1. ordered LaP0.5As0.5 (P4/mmm), neutral V_As, vs. pure elements, 32 atoms/cell: PBEsol E_form 3.02 eV